Computed values

1. AlGa$_{2}$Mo in No. 139: HSE06 DOS within ~0.2 eV of E$_{F}$ 0.552 states/eV per atom, Fermi-surface average of v$_{F}$ 4.463 10⁵ m/s, C11 172.4 GPa, C12 202.8 GPa, C13 85.53 GPa, C33 270.6 GPa
2. Zn$_{2}$Ag$_{4}$Ge in No. 65: r2SCAN DOS within ~0.2 eV of E$_{F}$ 0.162 states/eV per atom